LAK ΔSCF on r2SCAN geometries gives an In atom (neighbours O at 2.10, 2.14, 2.17, 2.19, 2.25 and 2.33 Å; nearest metal Zn at 3.00 Å) in a-InGaZnO₄ (low density, 5.24 g/cc) (melt-quench model no. 2, without defects) (remark: not checked against measurements; a learned potential made the glass) a ΔBE(In 3d) relative to the In mean in the defect-free film of -0.01 eV.